Simulation summary

Q: What does dielectric-dependent range-separated hybrid r2SCAN give for free-standing monolayer InSe?
A: The calculated energy gap is 3.18 eV.

Q: What does HSE06 give for the Σ7 (321)[-111] symmetric tilt grain boundary in rock-salt MgO (remark: from thin grains and few k-points, so it can be tenths of an eV off; the two grains' band edges are offset, which narrows the gap)?
A: The calculated band-gap energy is 4.69 eV, the highest occupied eigenvalue relative to the bulk VBM is 0.51 eV and the lowest unoccupied state relative to the bulk CB minimum is -1.31 eV.

Task: estimate the r2SCAN result for (100) cleavage through a layer of substitutional As on Si sites in elemental silicon [Fd3̄m] (1.69 As atoms/nm² (1 per 4 primitive surface cells), charge-neutral supercell, cleaved between atomic layers 1.36 Å apart) (remark: on a k-mesh that may miss the band edges).
Answer: calculated energy gap Eg with the separation across the cleavage plane rigidly increased by 0.25 Å 0.00 eV, calculated energy gap Eg with the separation across the cleavage plane rigidly increased by 0.45 Å 0.00 eV, calculated energy gap Eg with the separation across the cleavage plane rigidly increased by 0.65 Å 0.00 eV, calculated energy gap Eg with the separation across the cleavage plane rigidly increased by 0.9 Å 0.00 eV, calculated energy gap Eg with the separation across the cleavage plane rigidly increased by 1.4 Å 0.00 eV and calculated energy gap Eg with the separation across the cleavage plane rigidly increased by 2.2 Å 0.00 eV

Q: What does PBEsol give for the (302)[010] STGB in rutile SnO₂ (remark: from thin grains and few k-points, so it can be tenths of an eV off; a lower structure may exist)?
A: The calculated band-gap energy is 0.86 eV.

Q: What does r2SCAN give for the Σ5 (210)[001] symmetric tilt grain boundary in diamond-cubic C (remark: from thin grains and few k-points, so it can be tenths of an eV off)?
A: The calculated band-gap energy is 3.93 eV.

Q: What does RPBE on rescaled r2SCAN geometries give for a free-standing 0.76 nm diameter [001] nanowire of PtSi [Pnma] (18 atoms per repeat, as Pt9Si9) (remark: partly reconstructed from the ideal cut)?
A: The calculated bandgap is 0.05 eV.
As measured, undoped PtSi (B31, Pnma) has a band gap of 0 eV (a metal, no gap).

Q: What does r2SCAN give for brittle cleavage parallel to the (011̄2) crystallographic plane of lithium metaniobate [R3c] (LiNbO₃ structure, interlayer spacing of 0.98 Å at the cleavage plane before separation, one face Li-terminated and the other O-terminated) (remark: on a k-mesh that may miss the band edges)?
A: The calculated energy gap Eg with the separation across the cleavage plane rigidly increased by 0.15 Å is 3.82 eV, the calculated energy gap Eg with the separation across the cleavage plane rigidly increased by 0.3 Å is 3.52 eV, the calculated energy gap Eg with the separation across the cleavage plane rigidly increased by 0.45 Å is 3.21 eV, the calculated energy gap Eg with the separation across the cleavage plane rigidly increased by 0.49 Å is 3.13 eV, the calculated energy gap Eg with the separation across the cleavage plane rigidly increased by 0.6 Å is 2.93 eV and the calculated energy gap Eg with the separation across the cleavage plane rigidly increased by 0.8 Å is 2.60 eV.

Q: What does r2SCAN give for HfO2 [P21/c] (baddeleyite structure, axes a < b < c, β = 100°, in tension along [101], other stresses relaxed) (remark: on a coarse k-mesh that may miss the band edges)?
A: The band gap at the r2SCAN maximum stress is 5.11 eV.

Q: What does r2SCAN give for brittle cleavage parallel to the (110) crystallographic plane of boron nitride [F4̄3m] (cleaved between atomic layers 1.28 Å apart, each surface terminated by both B and N) (remark: on a k-mesh that may miss the band edges)?
A: The calculated energy gap Eg with the separation across the cleavage plane rigidly increased by 0.15 Å is 4.88 eV, the calculated energy gap Eg with the separation across the cleavage plane rigidly increased by 0.3 Å is 4.72 eV, the calculated energy gap Eg with the separation across the cleavage plane rigidly increased by 0.45 Å is 4.47 eV, the calculated energy gap Eg with the separation across the cleavage plane rigidly increased by 0.6 Å is 4.10 eV, the calculated energy gap Eg with the separation across the cleavage plane rigidly increased by 0.8 Å is 3.64 eV and the calculated energy gap Eg with the separation across the cleavage plane rigidly increased by 1.05 Å is 3.34 eV.

Q: What does HSE06 give for the Σ29 (423)[11-2] symmetric tilt grain boundary in diamond-cubic Ge (remark: from thin grains and few k-points, so it can be tenths of an eV off; a lower structure may exist; may depend on the cell's size)?
A: The calculated band-gap energy is 0.44 eV, the highest occupied eigenvalue relative to the bulk VBM is -0.12 eV and the lowest unoccupied state relative to the bulk CB minimum is -0.39 eV.

Task: estimate the r2SCAN result for brittle cleavage parallel to the (112̄0) crystallographic plane of gallium mononitride [P6₃mc] (wurtzite, cleaved across the 1.59 Å interlayer spacing, mixed Ga/N termination on both faces) (remark: on a k-mesh that may miss the band edges).
Answer: calculated energy gap Eg with the separation across the cleavage plane rigidly increased by 1.05 Å 1.72 eV, calculated energy gap Eg with the separation across the cleavage plane rigidly increased by 1.4 Å 1.55 eV, calculated energy gap Eg with the separation across the cleavage plane rigidly increased by 1.9 Å 1.41 eV, calculated energy gap Eg with the separation across the cleavage plane rigidly increased by 2.6 Å 1.37 eV and calculated energy gap Eg with the separation across the cleavage plane rigidly increased by 3.6 Å 1.42 eV

Q: What does HSE06 on r2SCAN geometries give for an ordered alloy with Ge substituting for 1 of 8 Ga atoms in gallium monoarsenide [F4̄3m] (charge-neutral Ga₇GeAs₈ cell with F4̄3m symmetry, under [111] uniaxial tensile stress, remaining stresses zero) (remark: on a coarse k-mesh that may miss the band edges)?
A: The energy gap Eg at the strain where the r2SCAN stress is largest (top of the filled states to bottom of the empty states, vanishing if the solute adds free electrons or holes) is 0.00 eV.

Task: estimate the r2SCAN result for brittle cleavage parallel to the (111) crystallographic plane of cadmium(II) telluride [F4̄3m] (complementary Cd- and Te-terminated surfaces, initial interplanar distance 2.84 Å at the cleavage plane) (remark: on a k-mesh that may miss the band edges).
Answer: calculated energy gap Eg with the separation across the cleavage plane rigidly increased by 1.05 Å 0.09 eV, calculated energy gap Eg with the separation across the cleavage plane rigidly increased by 1.4 Å 0.00 eV, calculated energy gap Eg with the separation across the cleavage plane rigidly increased by 1.9 Å 0.00 eV, calculated energy gap Eg with the separation across the cleavage plane rigidly increased by 2.6 Å 0.00 eV and calculated energy gap Eg with the separation across the cleavage plane rigidly increased by 3.6 Å 0.00 eV